DFT results

formula; symmetry; system; observed; theory; remark; result
diphosphorus triselenide; -; two-dimensional (2D) nanosheet, +2% uniaxial strain in its plane, at right angles to a shortest lattice vector; -; PBE; doubtful: it relaxed to a cell whose proportions differ from the given one's by over 8%; "direction-averaged hole mass mh (harmonic mean) 3.003 m0; strain-induced change in total energy 1.733 meV/atom; uniaxial membrane stress (negative in compression) 0.528 N/m"
alpha-titanium(III) oxide; -; +2% biaxial strain in the (0001) plane; "unstrained Ti2O3 (R-3c): density = 4.486 g/cm³ (298 K); unstrained Ti2O3 (corundum, R-3c): a = 5.155, c = 13.61 Å"; PBEsol; -; "cell parameter a 5.145 Å; lattice parameter c 13.60 Å; crystallographic density Dx 4.594 g/cm3; average nearest-neighbor distance 2.017 Å; min. O–1NN distance 2.017 Å; longest center-to-vertex distance in the O coordination polyhedron 2.068 Å"
HgZnS₂; P3m1, No. 156; -; -; PBE; -; average volume per atom 23.4 Å^3/atom
MoNb3S4Se4; P3m1; -; -; r2SCAN; -; largest local spin magnetic moment μ_spin 0.001 Bohr magnetons
Hg₂AuBi; F-43m, No. 216; -; -; r2SCAN; -; "cell parameter a 7.280 Å; crystallographic density Dx 13.90 g/cm3; average nearest-neighbor distance 3.152 Å; min. Au–1NN distance 3.152 Å; longest center-to-vertex distance in the Au coordination polyhedron 3.152 Å"
Cs₂ZrWCl₆; P-3m1, No. 164; -; -; PBEsol; -; formation energy from the elements -1.41 eV atom⁻¹
Ge₃Si₅; Amm2, No. 38; -; -; MACE-MPA-0 (machine-learned potential); -; formation energy from the elements 0.01 eV atom⁻¹
Sc₂InN₃; C2/m, No. 12; +1.5% uniaxial strain along [001], other dimensions held; -; PET-OMat-S (machine-learned potential); -; "strain-induced change in total energy 2.804 meV/atom; applied uniaxial stress (σ > 0 for tension) 4.911 GPa"
GeSi3O8; C2; -2.25% biaxial strain in the (001) plane, other dimensions held; -; PBEsol; -; calculated direct gap Eg,dir 4.797 eV
ScInAlN₃; P3m1, No. 156; -4.5% uniaxial strain along [1-100], other dimensions held; -; HSE06; -; calculated direct gap Eg,dir 3.288 eV
WMo₂S₆; -; two-dimensional (2D) nanosheet, +2.4% biaxial strain in its plane; -; SCAN; -; calculated direct gap Eg,dir 1.647 eV
Sr₂H₂ClBr; P4mm, No. 99; -; -; WC; -; calculated band gap 3.69 eV